Calculated properties

| Formula | Symmetry | System | Functional | Remark | log₁₀ c_v for 50% F trapping at 100 °C (c_v in vacancies per host atom) | log₁₀ c_v for 50% F trapping at 400 °C (c_v in vacancies per host atom) | log₁₀ c_v for 50% F trapping at 800 °C (c_v in vacancies per host atom) |
|---|---|---|---|---|---|---|---|
| orthorhombic titanium disilicide | Cmcm | fluorine trapped by the silicon vacancy, lowest-energy Si site | PBEsol on rescaled r2SCAN geometries | not checked against measurements | -34.4 | -19.3 | -12.3 |
| cubic scandium trialuminide | Pm-3m | fluorine trapped by the scandium vacancy | r2SCAN+rVV10 on rescaled r2SCAN geometries | not checked against measurements | -13.2 | -7.5 | -4.8 |
| tetragonal Al3 Ru2 | I4/mmm | fluorine trapped by the aluminum vacancy, lowest-energy Al site | PBEsol on rescaled r2SCAN geometries | not checked against measurements | -24.1 | -13.6 | -8.7 |
| tetragonal titanium trialuminide | I4/mmm | fluorine trapped by the aluminum vacancy, lowest-energy Al site | r2SCAN+rVV10 on rescaled r2SCAN geometries | not checked against measurements | -25.6 | -14.5 | -9.4 |
| cubic rhodium aluminide | Pm-3m | fluorine trapped by the rhodium vacancy | r²SCAN | not checked against measurements | -38.6 | -22.0 | -14.4 |
| cubic tungsten mononitride | Pm-3m | fluorine trapped by the tungsten vacancy | RPBE on rescaled r2SCAN geometries | not checked against measurements; the lowest interstitial has a host atom off its site, which may take a high barrier to reach; in the undisturbed crystal it would dissolve less, bind to vacancies much more strongly and perhaps move faster | -45.9 | -25.7 | -16.4 |
| Pt | Fm-3m | F trapped at a vacancy | r²SCAN | not checked against measurements; run without spin, though r2SCAN would give the crystal moments | -36.2 | -20.4 | -13.1 |
| hexagonal tantalum disilicide | P6_222 | fluorine trapped by the tantalum vacancy | PBEsol on rescaled r2SCAN geometries | not checked against measurements | -34.5 | -19.5 | -12.5 |